- gallosilicate bromide sodalite (Na4Ga3Si3O12Br): r2SCAN band gap pressure coefficient 70.1 meV/GPa, calculated band gap volume deformation potential -4.25 eV, calculated rate of change of the minimum vertical gap with the natural logarithm of volume -4.25 eV, bulk modulus 60.6 GPa
- RbNaS [P4/nmm]: r2SCAN+rVV10 band gap pressure coefficient 154 meV/GPa, calculated band gap volume deformation potential -4.05 eV, calculated rate of change of the minimum vertical gap with the natural logarithm of volume -4.37 eV, bulk modulus 26.3 GPa